According to DFT (PBEsol), oxygen substituting for nitrogen (O_N) (site 5 of 7) in Hf3Zr3NbN7 [Cm] (1-in-21 replacement) has a density of states within about 0.4 eV of the Fermi energy of 0.328 states/eV per atom. According to rev-vdW-DF2, phosphorus substituting for arsenic (P_As) in Rb4PtAs2 [R-3m] (1-in-8 replacement) has a density of states within about 0.4 eV of the Fermi energy of 0.674 states/eV per atom.